crystal	symmetry	theory	remark	highest-frequency Γ mode without LO–TO splitting [cm⁻¹]
La2PtPdP2	#187	BLYP	without LO-TO splitting	240